Relaxed structures from a DFT study of interstitial Mn in Ga3AlAs4 (P-43m)

They can include metastable forms and reference structures, such as a clean host or a free molecule. Learned potentials proposed many of the starting structures, and made any amorphous part.

A periodic cell (Al6As24Ga18Mn, charge +2, atomic moments summing to 4.5 μB), relaxed in r2SCAN:
49
Lattice="-5.6712 -5.6712 5.6712 -5.6712 5.6712 5.6712 -5.6712 0 -11.3425" pbc="T T T"
Ga -8.429 0.078 -8.578
As -9.881 -1.373 -7.123
As -7.082 1.419 -7.064
As -9.912 4.229 -7.095
Mn -11.334 -2.829 -5.671
Ga -8.406 -2.827 -5.666
Al -5.654 -0.002 -5.666
Al -11.335 0.091 -5.671
Ga -8.497 2.842 -5.656
Al -11.335 5.596 -5.67
As -9.879 -4.29 -4.219
As -12.789 -1.374 -4.22
As -7.062 -1.403 -4.234
As -9.898 1.427 -4.239
As -12.757 4.227 -4.245
Ga -2.909 -0.078 -2.913
Ga -11.325 -2.824 -2.75
Ga -8.486 0.005 -2.831
Ga -14.238 0.076 -2.765
Ga -11.313 2.839 -2.834
Ga -5.67 2.827 -2.829
As -7.073 -4.24 -1.415
As -9.895 -1.399 -1.405
As -4.261 -1.425 -1.407
As -12.719 1.415 -1.42
As -7.08 1.419 -1.419
As -9.922 4.246 -1.402
Ga -8.495 -2.841 -0.002
Al -11.32 -0.001 0.014
Al -5.678 -0.002 -0.012
Ga -8.496 2.82 -0.004
As -9.925 -4.237 1.41
As -12.734 -1.426 1.407
As -7.101 -1.4 1.407
As -9.912 1.421 1.415
As -4.282 1.415 1.424
As -7.078 4.248 1.402
Ga -5.674 -2.828 2.752
Ga -8.511 0.007 2.829
Ga -11.324 2.824 2.828
Ga -5.687 2.845 2.835
Ga -14.092 -0.082 2.909
As -7.12 -4.292 4.223
As -9.933 -1.401 4.237
As -7.099 1.428 4.238
Ga -8.594 -2.831 5.668
Al -11.345 -0.001 5.667
Ga -8.501 2.841 5.655
As -9.915 1.418 7.065

A periodic cell (Al6As24Ga18Mn, charge +2, atomic moments summing to 4.5 μB), relaxed in r2SCAN with forces of up to 0.15 eV/Å left:
49
Lattice="-5.6712 -5.6712 5.6712 -5.6712 5.6712 5.6712 -5.6712 0 -11.3425" pbc="T T T"
As -7.113 1.444 -7.117
Ga -8.526 -2.827 -5.697
Al -5.769 0.018 -5.686
Ga -8.523 2.842 -5.689
As -9.948 -4.224 -4.274
As -7.128 -1.411 -4.26
As -9.925 1.424 -4.275
Ga -11.358 -2.821 -2.85
Ga -5.608 -2.748 -2.915
Ga -11.426 2.775 -2.917
Ga -8.532 0.015 -2.849
Ga -2.824 0.015 -2.759
As -9.968 4.233 -1.455
As -15.59 -1.39 -1.419
As -9.945 -1.4 -1.442
As -4.257 -1.409 -1.403
As -12.774 1.421 -1.415
As -7.085 1.4 -1.435
Mn -8.523 -5.647 0.013
Ga -8.507 -2.741 -0.013
Al -11.346 0.014 -0.018
Al -5.668 0.017 0.007
Ga -8.508 2.767 -0.011
As -9.978 -4.205 1.45
As -12.766 -1.409 1.384
As -7.071 -1.402 1.421
As -1.431 -1.392 1.403
As -9.93 1.403 1.419
As -4.238 1.425 1.398
As -7.041 4.229 1.437
Ga -14.194 0.018 2.742
Ga -5.658 -2.821 2.832
Ga -8.488 0.01 2.829
Ga -2.849 0.001 2.833
Ga -11.418 -2.743 2.902
Ga -5.591 2.77 2.905
As -9.89 -1.412 4.247
As -4.259 -1.403 4.246
As -12.721 1.458 4.209
As -7.065 -4.229 4.255
As -7.096 1.42 4.258
Al -5.673 -5.668 5.666
Ga -8.486 -2.828 5.675
Al -11.253 0.019 5.666
Al -5.675 -0.001 5.664
Ga -8.497 2.842 5.667
As -7.088 -1.402 7.083
As -9.907 1.443 7.098
Ga -8.501 0.004 8.493

A periodic cell (Al6As24Ga18Mn, charge +1, atomic moments summing to 3.8 μB), relaxed in r2SCAN:
49
Lattice="-5.6712 -5.6712 5.6712 -5.6712 5.6712 5.6712 -5.6712 0 -11.3425" pbc="T T T"
As -7.092 1.439 -7.13
Ga -8.566 -2.891 -5.77
Al -5.679 0.021 -5.752
Ga -8.507 2.844 -5.714
As -9.922 -4.267 -4.281
As -7.085 -1.488 -4.318
As -9.922 1.43 -4.301
Ga -11.337 -2.84 -2.883
Ga -8.539 0.014 -2.886
Mn -5.698 -0.004 -2.881
Ga -2.767 0.007 -2.858
Ga -11.341 2.829 -2.87
As -9.927 -1.424 -1.462
As -12.748 1.404 -1.463
As -9.931 4.254 -1.463
As -4.247 -1.462 -1.435
As -7.12 1.453 -1.379
Ga -8.438 -2.79 -0.101
Al -11.343 -0.009 -0.043
Al -5.653 0.019 0.03
Ga -8.574 2.889 0.029
As -9.871 -4.225 1.341
As -12.756 -1.421 1.373
As -7.072 -1.432 1.394
As -9.902 1.368 1.382
As -4.224 1.431 1.397
As -7.065 4.238 1.393
Ga -11.338 -2.804 2.805
Ga -5.655 -2.846 2.801
Ga -14.175 -0.016 2.789
Ga -8.481 -0.018 2.815
Ga -2.821 -0.002 2.806
Ga -11.333 2.717 2.8
Ga -5.652 2.826 2.815
As -7.07 -4.241 4.237
As -9.909 -1.42 4.228
As -4.259 -1.402 4.205
As -12.76 1.369 4.229
As -7.074 1.412 4.218
Ga -8.494 -2.83 5.644
Al -11.324 -0.013 5.649
Al -5.665 -0.004 5.64
Ga -8.451 2.793 5.694
As -7.074 -1.417 7.05
As -9.921 1.402 7.065
As -7.07 4.266 7.069
Ga -8.495 -0.021 8.47
As -9.921 -1.412 9.894
Al -11.334 -0.008 11.31

A periodic cell (Al6As24Ga18Mn, charge +1, atomic moments summing to 3.7 μB), relaxed in r2SCAN with forces of up to 0.23 eV/Å left:
49
Lattice="-5.6712 -5.6712 5.6712 -5.6712 5.6712 5.6712 -5.6712 0 -11.3425" pbc="T T T"
Ga -8.489 0 -8.52
As -9.865 -1.415 -7.065
As -7.1 1.432 -7.103
Al -5.741 -0.076 -5.762
Ga -8.484 -2.874 -5.661
Al -11.312 -0.011 -5.675
Ga -8.512 2.829 -5.668
Al -11.315 5.642 -5.675
As -9.929 -4.264 -4.262
As -7.09 -1.449 -4.255
As -9.91 1.4 -4.258
As -12.746 4.256 -4.255
As -12.719 -1.409 -4.247
As -4.402 1.252 -4.231
Ga -11.329 2.813 -2.856
Ga -11.322 -2.85 -2.831
Ga -2.853 -0.119 -2.841
Ga -14.15 -0.013 -2.829
Ga -8.506 -0.033 -2.848
Ga -5.775 2.793 -2.843
As -4.237 -1.471 -1.394
As -9.912 -1.435 -1.41
As -12.739 1.408 -1.423
As -7.133 1.403 -1.403
As -9.92 4.23 -1.441
Al -5.595 0.063 -0.083
Ga -8.494 -2.844 -0.004
Al -11.329 -0.012 -0.009
Ga -8.533 2.83 0.007
As -12.764 -1.412 1.401
As -6.923 -1.285 1.429
As -9.933 1.412 1.421
As -4.225 1.425 1.407
As -7.068 4.227 1.39
Mn -8.506 -2.873 2.512
Ga -5.549 -2.803 2.827
Ga -14.188 -0.009 2.827
Ga -8.445 0.09 2.832
Ga -11.346 2.827 2.838
Ga -5.649 2.833 2.825
As -7.076 -4.254 4.219
As -9.907 -1.427 4.219
As -12.767 1.408 4.245
As -7.045 1.437 4.279
Ga -8.472 -2.819 5.71
Al -11.355 0.011 5.663
Ga -8.476 2.82 5.697
As -9.895 1.383 7.077
As -9.911 -1.423 9.911

A periodic cell (Al6As24Ga18Mn, atomic moments summing to 3.2 μB), relaxed in r2SCAN:
49
Lattice="-5.6712 -5.6712 5.6712 -5.6712 5.6712 5.6712 -5.6712 0 -11.3425" pbc="T T T"
As -7.097 1.295 -7.08
As -9.902 4.237 -7.092
Ga -8.511 -2.82 -5.659
Al -11.354 -0.018 -5.658
Al -11.33 5.654 -5.68
Al -5.654 -0.041 -5.639
Ga -8.511 2.71 -5.616
As -9.891 -4.298 -4.265
As -7.084 -1.436 -4.224
As -9.946 1.376 -4.211
As -4.247 1.385 -4.236
Ga -11.303 -2.957 -2.84
Ga -8.498 -0.025 -2.805
Ga -2.829 -0.041 -2.833
Ga -11.337 2.85 -2.825
Ga -5.657 2.798 -2.818
Mn -12.838 -1.474 -1.522
As -9.922 -1.434 -1.386
As -4.257 -1.433 -1.409
As -12.751 1.447 -1.397
As -7.079 1.39 -1.399
As -9.905 4.233 -1.397
Ga -8.51 -2.871 0.019
Al -11.321 0.029 0.026
Al -5.671 -0.026 0.014
Ga -8.485 2.812 0.011
As -12.734 -1.442 1.426
As -7.1 -1.43 1.426
As -9.908 1.417 1.445
As -4.254 1.39 1.423
As -7.069 4.226 1.429
Ga -2.86 -0.056 2.816
Ga -5.703 -2.843 2.854
Ga -14.158 -0.031 2.854
Ga -8.511 -0.029 2.854
Ga -11.345 2.813 2.859
Ga -5.656 2.799 2.851
As -7.09 -4.291 4.253
As -9.92 -1.445 4.271
As -4.279 -1.437 4.261
As -12.756 1.392 4.269
As -7.088 1.388 4.26
Ga -8.501 -2.88 5.68
Al -11.347 -0.036 5.67
Ga -8.486 2.83 5.651
As -7.102 -1.435 7.09
As -9.967 1.456 7.051
As -7.078 4.238 7.073
Ga -8.56 0.111 8.44

A periodic cell (Al6As24Ga18Mn, atomic moments summing to 3.1 μB), relaxed in r2SCAN with forces of up to 0.12 eV/Å left:
49
Lattice="-5.6712 -5.6712 5.6712 -5.6712 5.6712 5.6712 -5.6712 0 -11.3425" pbc="T T T"
As -6.949 1.625 -7.038
Mn -8.544 0.053 -6.188
Ga -8.528 -2.902 -5.693
Al -5.673 0.022 -5.691
Ga -8.504 2.939 -5.667
As -9.927 -4.286 -4.255
As -7.117 -1.406 -4.286
As -9.915 1.416 -4.281
Ga -11.307 -2.757 -2.955
Ga -2.838 -0.011 -2.856
Ga -8.498 0.017 -2.813
Ga -11.365 2.846 -2.845
As -7.106 -4.246 -1.418
As -9.937 -1.399 -1.439
As -4.265 -1.412 -1.444
As -12.765 1.398 -1.444
As -7.08 1.443 -1.424
As -9.947 4.253 -1.417
Ga -8.537 -2.832 -0.027
Al -11.358 -0.002 -0.011
Al -5.675 0.006 -0.028
Ga -8.516 2.846 -0.01
As -9.918 -4.258 1.412
As -12.766 -1.376 1.449
As -7.125 -1.395 1.369
As -9.94 1.425 1.395
As -4.25 1.416 1.373
As -7.088 4.252 1.398
Ga -5.759 -2.904 2.706
Ga -11.339 -2.834 2.808
Ga -8.524 0.008 2.817
Ga -2.832 -0.026 2.753
Ga -11.353 2.828 2.829
Ga -5.665 2.821 2.798
Ga -14.194 0.001 2.866
As -7.112 -4.264 4.227
As -9.936 -1.413 4.223
As -7.094 1.424 4.213
As -4.281 4.265 4.229
As -4.414 -1.597 4.266
Al -5.682 -5.66 5.64
Ga -8.514 -2.827 5.63
Al -11.355 -0.011 5.638
Al -5.692 0.005 5.622
Ga -8.516 2.83 5.622
As -7.124 -1.38 7.049
As -9.924 1.403 7.035
As -7.088 4.236 7.034
Ga -8.534 0 8.494

A periodic cell (Al6As24Ga18Mn, charge -1, atomic moments summing to 2.6 μB), relaxed in r2SCAN:
49
Lattice="-5.6712 -5.6712 5.6712 -5.6712 5.6712 5.6712 -5.6712 0 -11.3425" pbc="T T T"
As -7.061 -1.401 -9.915
Ga -8.479 0.011 -8.5
As -9.909 -1.405 -7.093
As -7.065 1.434 -7.08
Ga -8.496 -2.828 -5.677
Al -11.326 0.003 -5.671
Al -5.659 0.004 -5.665
Ga -8.485 2.838 -5.657
As -9.913 -4.239 -4.252
As -7.096 -1.399 -4.266
As -9.915 1.42 -4.257
As -12.737 -1.41 -4.247
Ga -5.719 -2.857 -2.758
Ga -11.318 -2.821 -2.826
Ga -14.157 -0.001 -2.823
Ga -8.499 0.009 -2.838
Ga -2.778 0.04 -2.793
Ga -11.325 2.84 -2.837
As -7.1 -4.257 -1.375
As -15.569 -1.408 -1.392
As -9.912 -1.394 -1.407
As -12.741 1.43 -1.415
As -7.039 1.412 -1.44
As -9.925 4.277 -1.436
As -4.229 -1.407 -1.347
Ga -8.443 2.798 -0.058
Ga -8.503 -2.802 0.025
Al -16.988 0.006 0.014
Al -11.33 0.018 0.007
Al -5.647 0.012 0.021
As -9.922 -4.221 1.424
As -12.746 -1.401 1.418
As -7.063 -1.399 1.433
As -9.913 1.39 1.43
As -4.23 1.424 1.435
As -7.016 4.268 1.424
Mn -9.842 4.119 1.512
Ga -11.311 -2.791 2.842
Ga -5.643 -2.825 2.83
Ga -14.162 0.012 2.83
Ga -8.478 0.015 2.85
Ga -5.638 2.849 2.852
As -7.053 -4.228 4.276
As -9.897 -1.389 4.276
As -7.062 1.432 4.265
Ga -8.499 -2.824 5.688
Al -11.311 0.019 5.688
Ga -8.472 2.842 5.691
As -9.891 1.423 7.103

A periodic cell (Al6As24Ga18Mn, charge -1, atomic moments summing to 2.7 μB), relaxed in r2SCAN with forces of up to 0.15 eV/Å left:
49
Lattice="-5.6712 -5.6712 5.6712 -5.6712 5.6712 5.6712 -5.6712 0 -11.3425" pbc="T T T"
Al -5.708 0.015 -11.298
Ga -8.45 -0.074 -8.373
As -9.972 -1.429 -7.034
As -7.099 1.457 -7.037
Ga -8.563 2.863 -5.651
Ga -8.543 -2.843 -5.632
Al -11.37 0.018 -5.633
Al -5.703 0.008 -5.642
As -9.963 -4.245 -4.211
As -12.787 -1.387 -4.218
As -7.116 -1.411 -4.241
As -9.947 1.425 -4.225
As -4.286 1.411 -4.229
Ga -5.731 2.849 -2.886
Ga -11.364 -2.802 -2.81
Ga -5.712 -2.847 -2.838
Ga -8.527 -0.001 -2.802
Ga -11.392 2.826 -2.832
Ga -2.921 0.049 -2.714
As -7.116 -4.247 -1.409
As -4.314 -1.455 -1.395
As -9.95 -1.406 -1.373
As -12.796 1.421 -1.394
As -10.011 4.273 -1.432
As -7.091 1.458 -1.349
Ga -8.536 -2.856 0.024
Al -11.387 0.005 0.016
Al -5.694 -0.044 0.046
Ga -8.626 2.865 0.009
Mn -5.623 2.905 0.42
As -12.832 -1.381 1.417
As -1.443 -1.429 1.432
As -4.138 1.225 1.423
As -9.965 1.4 1.439
As -7.293 4.385 1.379
As -7.136 -1.437 1.451
Ga -5.695 -2.836 2.85
Ga -5.667 2.839 2.837
Ga -14.224 0.01 2.869
Ga -8.517 0.013 2.873
As -7.101 -4.228 4.29
As -9.993 -1.446 4.261
As -7.095 1.43 4.276
As -4.31 4.277 4.294
Ga -8.521 -2.841 5.742
Al -11.387 0.03 5.713
Ga -8.539 2.829 5.689
As -9.949 1.424 7.114
Ga -8.555 -0.003 8.545

A periodic cell (Al6As24Ga18Mn, charge +1, atomic moments summing to 3.9 μB), relaxed in r2SCAN:
49
Lattice="-5.6712 -5.6712 5.6712 -5.6712 5.6712 5.6712 -5.6712 0 -11.3425" pbc="T T T"
As -7.1 1.411 -7.091
Ga -8.519 -2.812 -5.737
Al -5.619 0.041 -5.721
Ga -8.522 2.831 -5.684
As -9.941 -4.308 -4.266
As -7.039 -1.383 -4.305
As -9.933 1.419 -4.259
Ga -11.412 -2.816 -2.845
Mn -8.505 -2.849 -2.836
Ga -8.506 0.039 -2.835
Ga -2.819 0.002 -2.839
Ga -11.352 2.834 -2.846
As -9.977 -1.383 -1.37
As -4.235 -1.399 -1.405
As -12.765 1.416 -1.428
As -7.076 1.42 -1.414
As -9.935 4.211 -1.4
Al -5.666 0.006 -0.001
Ga -8.488 2.83 0.01
Ga -8.493 -2.812 0.06
Al -11.395 0.042 0.052
As -9.915 -4.256 1.426
As -12.75 -1.46 1.403
As -7.073 -1.394 1.428
As -1.422 -1.418 1.421
As -9.911 1.412 1.419
As -4.255 1.422 1.412
As -7.084 4.251 1.423
Ga -11.329 -2.837 2.843
Ga -5.669 -2.833 2.834
Ga -14.18 -0.13 2.835
Ga -8.501 0.006 2.848
Ga -2.838 0.006 2.82
Ga -5.668 2.826 2.834
Ga -11.275 2.854 2.844
As -7.092 -4.236 4.245
As -9.917 -1.416 4.249
As -4.267 -1.392 4.24
As -4.255 4.252 4.246
As -12.743 1.359 4.265
As -7.083 1.421 4.256
Al -5.716 5.637 5.628
Ga -8.515 -2.84 5.67
Al -11.296 -0.035 5.714
Al -5.675 0.006 5.672
Ga -8.495 2.831 5.667
As -7.107 -1.399 7.074
As -9.918 1.436 7.094
Ga -8.521 0.004 8.507

A periodic cell (Al6As24Ga18Mn, charge +1, atomic moments summing to 3.7 μB), relaxed in r2SCAN with forces of up to 0.15 eV/Å left:
49
Lattice="-5.6712 -5.6712 5.6712 -5.6712 5.6712 5.6712 -5.6712 0 -11.3425" pbc="T T T"
As -7.086 1.409 -7.113
Ga -8.507 -2.803 -5.74
Al -5.625 0.038 -5.697
Ga -8.504 2.845 -5.732
As -7.073 -1.401 -4.258
As -9.938 1.465 -4.318
As -9.9 -4.223 -4.238
Ga -11.44 -2.774 -2.867
Ga -8.541 0.121 -2.875
Ga -11.336 2.853 -2.858
Ga -2.799 0.005 -2.849
Mn -8.453 -2.788 -2.512
As -10.066 -1.258 -1.474
As -4.225 -1.397 -1.427
As -12.753 1.443 -1.439
As -7.054 1.428 -1.449
As -9.916 4.248 -1.422
Ga -8.467 -2.842 -0.014
Al -5.655 0.007 -0.016
Ga -8.449 2.854 -0.04
Al -11.385 0.081 0.054
As -9.886 -4.248 1.402
As -12.745 -1.449 1.367
As -7.07 -1.413 1.387
As -1.401 -1.4 1.401
As -9.849 1.427 1.369
As -4.241 1.429 1.394
As -7.064 4.252 1.413
Ga -11.314 -2.83 2.805
Ga -5.66 -2.826 2.807
Ga -14.131 -0.091 2.812
Ga -8.48 -0.005 2.818
Ga -2.833 0.007 2.8
Ga -11.215 2.81 2.811
Ga -5.651 2.837 2.823
As -7.052 -4.246 4.234
As -9.897 -1.428 4.221
As -4.261 -1.389 4.223
As -12.58 1.266 4.202
As -7.074 1.427 4.227
Ga -8.502 -2.852 5.624
Al -5.673 0.013 5.643
Ga -8.474 2.848 5.642
Al -11.24 -0.055 5.735
As -7.124 -1.393 7.025
As -9.886 1.452 7.079
Ga -8.493 0.02 8.488
As -9.908 -1.391 9.897
Al -11.332 -0.001 11.324

A periodic cell (Al6As24Ga18Mn, charge -1, atomic moments summing to 2.2 μB), relaxed in r2SCAN with forces of up to 0.24 eV/Å left:
49
Lattice="-5.6712 -5.6712 5.6712 -5.6712 5.6712 5.6712 -5.6712 0 -11.3425" pbc="T T T"
As -7.07 1.394 -7.133
Ga -8.466 -2.886 -5.816
Al -11.328 -0.004 -5.676
Al -5.643 0.008 -5.703
Ga -8.488 2.768 -5.712
As -10.047 -4.278 -4.262
As -7.075 -1.296 -4.257
As -9.902 1.4 -4.273
Mn -7.89 -3.471 -3.489
Ga -2.81 -0.025 -2.866
Ga -11.307 2.831 -2.887
Ga -11.31 -2.779 -2.794
Ga -8.557 -0.032 -2.776
Ga -5.632 2.769 -2.845
As -12.732 1.383 -1.551
As -15.56 -1.441 -1.431
As -4.23 -1.401 -1.413
As -7.068 1.401 -1.423
As -9.922 4.226 -1.414
As -7.074 -4.269 -1.315
As -10.024 -1.321 -1.312
Ga -8.549 -2.788 -0.03
Al -5.658 0 0
Ga -8.467 2.823 -0.02
Al -12.077 0.736 0.726
As -9.888 -4.279 1.4
As -12.718 -1.546 1.38
As -7.052 -1.442 1.402
As -9.813 1.398 1.422
As -4.227 1.408 1.4
As -7.051 4.231 1.406
Ga -5.643 -2.85 2.815
Ga -14.134 -0.145 2.788
Ga -8.448 -0.041 2.827
Ga -2.811 -0.023 2.803
Ga -11.222 2.813 2.803
Ga -5.639 2.817 2.824
As -7.072 -4.272 4.215
As -9.901 -1.445 4.225
As -4.248 -1.409 4.23
As -7.063 1.403 4.24
Ga -8.48 -2.862 5.642
Ga -8.496 2.816 5.641
Al -5.671 5.634 5.62
Al -11.299 -0.036 5.658
As -7.074 -1.442 7.047
As -7.079 4.228 7.05
As -9.905 1.4 7.068
Ga -8.496 -0.044 8.449

A periodic cell (Al6As24Ga18Mn, atomic moments summing to 3.4 μB), relaxed in r2SCAN:
49
Lattice="-5.6712 -5.6712 5.6712 -5.6712 5.6712 5.6712 -5.6712 0 -11.3425" pbc="T T T"
As -7.099 1.407 -7.085
Ga -8.508 -2.837 -5.702
Al -5.632 0.027 -5.71
Ga -8.518 2.833 -5.68
As -9.966 -4.303 -4.283
As -7.058 -1.352 -4.278
As -9.948 1.431 -4.271
As -4.25 1.41 -4.248
Ga -11.391 -2.843 -2.838
Mn -8.502 -2.816 -2.833
Ga -2.826 0.001 -2.837
Ga -8.499 0.101 -2.842
Ga -11.355 2.836 -2.841
As -9.949 -1.356 -1.404
As -4.249 -1.413 -1.42
As -12.763 1.41 -1.421
As -7.063 1.432 -1.4
As -9.929 4.228 -1.412
Ga -8.503 -2.838 0.035
Al -11.379 0.023 0.038
Al -5.663 -0.004 0
Ga -8.496 2.834 0.006
As -12.755 -1.444 1.411
As -7.08 -1.411 1.414
As -1.428 -1.419 1.418
As -9.914 1.406 1.415
As -4.253 1.416 1.413
As -7.087 4.248 1.428
Ga -11.328 -2.835 2.841
Ga -5.668 -2.832 2.836
Ga -14.176 -0.07 2.834
Ga -8.496 0 2.837
Ga -2.843 -0.002 2.831
Ga -11.306 2.825 2.834
Ga -5.666 2.825 2.832
As -7.091 -4.241 4.247
As -9.912 -1.417 4.25
As -4.259 -1.409 4.259
As -12.722 1.362 4.292
As -7.084 1.42 4.253
Al -5.714 5.633 5.628
Ga -8.508 -2.84 5.671
Al -11.296 -0.04 5.715
Al -5.679 -0.001 5.671
Ga -8.504 2.833 5.663
As -7.097 -1.412 7.085
As -9.919 1.432 7.092
Ga -8.514 0.004 8.504
As -9.923 -1.421 9.913

A periodic cell (Al12As48Ga36Mn, charge +1, atomic moments summing to 3.7 μB), relaxed in r2SCAN:
97
Lattice="5.6712 11.3425 5.6712 5.6712 5.6712 -11.3425 -5.6712 11.3425 -5.6712" pbc="T T T"
Ga 0.021 14.191 -14.182
As 1.423 15.609 -12.761
As 4.25 18.441 -12.756
As 4.249 24.086 -12.749
Ga 2.848 8.538 -11.359
Al 0.018 11.364 -11.358
Al 0.01 17.029 -11.352
Ga -2.724 14.25 -11.329
Ga 2.834 14.178 -11.348
Al 5.657 17.025 -11.338
Ga 2.837 19.863 -11.338
Al 5.663 22.677 -11.336
As 4.262 9.937 -9.928
As 1.423 12.765 -9.926
As -1.363 15.63 -9.876
As 4.25 15.597 -9.934
As 1.421 18.438 -9.933
As 7.037 18.418 -9.864
As 4.246 21.28 -9.912
Ga 2.923 5.758 -8.631
Ga 0.004 8.528 -8.515
Ga 5.694 8.531 -8.512
Ga 2.842 11.348 -8.511
Ga 0.033 14.18 -8.486
Ga 5.67 14.184 -8.514
Ga 2.835 17.016 -8.515
Ga 8.502 17.01 -8.488
Ga 5.634 19.859 -8.476
Ga 2.827 22.696 -8.493
Ga 8.481 22.724 -8.522
As 4.278 7.108 -7.11
As 1.419 9.933 -7.094
As 7.098 9.942 -7.086
As -1.434 12.772 -7.113
As 4.257 12.766 -7.095
As 1.43 15.611 -7.076
As 7.081 15.595 -7.083
As 4.237 18.424 -7.073
As 1.406 21.266 -7.087
As 7.094 21.28 -7.109
As 4.265 24.12 -7.099
Al 0.06 5.778 -5.657
Ga -2.821 8.535 -5.686
Ga 2.837 8.501 -5.693
Al -0.021 11.346 -5.701
Al -5.649 11.361 -5.689
Al 5.675 11.356 -5.684
Ga -2.834 14.184 -5.672
Ga 2.841 14.18 -5.68
Ga 8.508 14.179 -5.682
Al 0.009 17.019 -5.663
Al 5.668 17.012 -5.674
Ga 2.821 19.843 -5.669
As -1.412 9.94 -4.257
As 4.271 9.911 -4.289
As -4.248 12.768 -4.258
As 1.383 12.777 -4.291
As 7.095 12.761 -4.259
As -1.418 15.606 -4.263
As 4.25 15.601 -4.256
As 9.96 15.589 -4.294
As 7.079 18.467 -4.292
As 4.266 21.274 -4.294
As 1.435 7.138 -4.205
As 1.424 18.423 -4.237
Ga 2.746 11.263 -2.954
Ga 5.668 14.175 -2.885
Ga 2.863 22.663 -2.856
Ga 0.007 2.848 -2.81
Ga 2.851 5.691 -2.818
Ga -0.015 8.53 -2.814
Ga 5.67 8.501 -2.841
Ga -2.832 11.353 -2.839
Ga -0.018 14.183 -2.841
Ga 2.848 17.009 -2.819
Ga 0.003 19.819 -2.809
As 1.427 4.271 -1.416
As -1.419 7.082 -1.426
As 4.266 7.101 -1.401
As 1.4 9.934 -1.402
As 4.076 12.576 -1.362
As 1.405 15.594 -1.419
As 7.265 15.791 -1.37
As 4.266 18.449 -1.423
As 1.419 21.283 -1.439
Mn 5.665 14.187 -0.434
Al 0 5.677 -0.002
Ga 2.831 8.509 0.003
Al 5.614 11.245 0.023
Ga 2.723 14.12 0.018
As 1.411 7.092 1.413
As 7.074 12.784 1.366
As 4.27 15.591 1.37
As 1.418 18.451 1.381
As 4.237 9.883 1.473
Ga 2.834 5.675 2.828
As 4.255 12.768 4.25

A periodic cell (Al12As48Ga36Mn, atomic moments summing to 2.9 μB), relaxed in r2SCAN:
97
Lattice="5.6712 11.3425 5.6712 5.6712 5.6712 -11.3425 -5.6712 11.3425 -5.6712" pbc="T T T"
As 1.414 18.433 -15.598
As 1.394 15.597 -12.785
As 4.244 24.095 -12.763
Al 5.651 11.339 -11.352
Ga 2.821 14.168 -11.41
Al 5.669 5.676 -11.341
Al 0.008 11.354 -11.332
Al -0.009 17.001 -11.349
Ga 2.844 19.84 -11.349
Al 5.663 22.683 -11.348
As 4.263 15.613 -10.078
As 4.251 9.899 -9.948
As 1.431 12.778 -9.908
As -1.447 15.597 -9.947
As 1.401 18.436 -9.943
As 7.097 18.448 -9.907
As 4.25 21.27 -9.929
As 7.078 24.1 -9.933
Ga 2.832 5.675 -8.506
Ga 5.671 8.505 -8.505
Ga 2.82 11.273 -8.52
Ga 8.49 11.335 -8.503
Ga -0.075 14.166 -8.52
Ga 5.754 14.172 -8.515
Ga 2.829 17.102 -8.511
Ga 5.677 19.877 -8.498
Ga 2.841 22.684 -8.497
Ga 5.656 25.519 -8.521
Mn 3.397 14.744 -7.935
As 4.252 7.09 -7.088
As 1.39 9.899 -7.09
As 7.088 9.916 -7.079
As 4.266 12.605 -7.081
As -1.455 12.744 -7.089
As 1.257 15.618 -7.086
As 7.114 15.612 -7.077
As 4.265 18.47 -7.073
As 1.406 21.269 -7.092
As 7.098 21.283 -7.078
As 4.257 24.105 -7.082
Al -0.002 5.676 -5.669
Ga -2.841 8.513 -5.664
Ga 2.833 8.504 -5.672
Al -0.01 11.342 -5.69
Ga -2.845 14.187 -5.67
Ga 8.521 14.184 -5.669
Al 5.662 17.011 -5.675
Ga 8.504 19.828 -5.683
Ga 2.839 19.878 -5.665
Al 5.715 11.326 -5.628
Ga 2.827 14.18 -5.587
Al -0.021 17.062 -5.629
As 1.413 7.093 -4.253
As -1.419 9.935 -4.258
As 4.261 9.919 -4.258
As 1.397 12.75 -4.254
As -1.43 15.61 -4.255
As 9.922 15.607 -4.256
As 7.079 18.423 -4.26
As 7.103 12.779 -4.238
As 4.261 15.615 -4.221
As 1.432 18.45 -4.241
As 4.256 21.286 -4.243
Ga 2.839 11.338 -2.853
Ga 0.002 2.842 -2.841
Ga 2.831 5.676 -2.836
Ga -0.002 8.516 -2.842
Ga 5.661 8.498 -2.833
Ga -2.838 11.345 -2.839
Ga -0.012 14.187 -2.848
Ga 5.669 14.183 -2.821
Ga 2.83 17.02 -2.812
Ga -0.014 19.85 -2.832
Ga 5.653 19.833 -2.84
Ga 2.805 22.675 -2.833
As 1.413 4.262 -1.418
As -1.421 7.074 -1.449
As 4.241 7.095 -1.411
As 1.416 9.939 -1.43
As -1.413 12.762 -1.428
As 4.246 12.754 -1.424
As 1.405 15.593 -1.418
As 7.081 15.605 -1.418
As 4.244 18.434 -1.403
As 1.399 21.261 -1.41
Ga 2.82 8.517 -0.011
Al 5.662 11.341 -0.006
Al 0.041 11.389 -0.019
Ga 2.836 14.179 -0.009
Ga 8.488 14.177 -0.012
As 1.417 7.075 1.397
As 4.249 9.923 1.407
As 7.076 12.757 1.41
As 4.255 15.593 1.404
Ga 2.852 11.345 2.834
Ga 2.832 17.005 2.814
As 4.264 12.76 4.246
